near-interface Sn_Ga with added F in a-SiO2/a-InGaZnO4 (model 2), 6.3 Å deep in a-InGaZnO4, measured from interface 1; HISS (remark: one site in one model; includes a wider rearrangement of the stack; not checked against measurements); binding energy (positive if bound) relative to a free F atom (Fermi level at the VBM of amorphous InGaZnO4): 1.21 eV; binding energy (positive if bound) relative to a free F atom (Fermi level at mid-gap of amorphous InGaZnO4): 2.98 eV; binding energy (positive if bound) relative to a free F atom (Fermi level at the CBM of amorphous InGaZnO4): 4.76 eV